| crystal | system | theory | remark | thermochemical threshold at 0 K [eV] |
|---|---|---|---|---|
| the gas-phase dissociative ionization e⁻ + CrO2HEt → CrO2H + C2H5⁺ + 2 e⁻ | - | ωB97M-V//ωB97X-D3(BJ) | not checked against measurements; unsure, as CCSD(T) disagrees; the double hybrid and the other functionals disagree | 10.20 |
| gas-phase dissociative ionization e⁻ + Zn(OEt) → Zn + OEt⁺ (rearranged) + 2 e⁻ | - | CCSD(T)//ωB97X-D3(BJ) | not checked against measurements | 7.61 |
| the gas-phase ion-pair formation e⁻ + IrCp(N2) → IrCp⁻ + N2⁺ + e⁻ | - | r2SCAN-D4//ωB97X-D3(BJ) | not checked against measurements | 16.21 |
| the gas-phase dissociative ionization e⁻ + AgCl(PH3) → AgCl⁺ + PH3 + 2 e⁻ | - | r2SCAN-D4//ωB97X-D3(BJ) | not checked against measurements | 11.46 |
| the gas-phase dissociative ionization e⁻ + HfCl2(OMe)2 → HfCl(OMe)2 + Cl⁺ + 2 e⁻ | - | ωB97M-V//ωB97X-D3(BJ) | not checked against measurements | 18.35 |
| gas-phase dissociative electron attachment e⁻ + nPrNH2 → CH3CH2CHNH2 + H⁻ | parent molecule: propylamine | r2SCAN-D4//ωB97X-D3(BJ) | not checked against measurements | 2.96 |
| gas-phase ion-pair formation e⁻ + Si(vinyl)F → SiF⁺ + C2H3⁻ + e⁻ | - | ωB97M-V//ωB97X-D3(BJ) | not checked against measurements | 10.18 |
| the gas-phase ion-pair formation e⁻ + TiBr3 → TiBr2⁺ + Br⁻ + e⁻ | - | PBE0-D3(BJ)//ωB97X-D3(BJ) | not checked against measurements | 8.47 |